Computed values

- Mn2Sb2Te5 in P-3m1, no spin: rev-vdW-DF2 cell parameter a 4.026 angstrom, length of lattice vector c 16.29 angstrom, density ρ 7.199 g cm⁻³, average nearest-neighbor distance ⟨d$_{NN}$⟩ 2.788 angstrom
- ordered CoNiSi$_{0.5}$Ge$_{1.5}$ in Pm, -3% uniaxial strain along [010], other dimensions held: GGA-PBEsol N(E) within ~0.2 eV of E$_{F}$ 0.373 states/eV per atom, energy relative to the unstrained structure 6.856 meV per atom, uniaxial stress σ (positive in tension) -5.970 GPa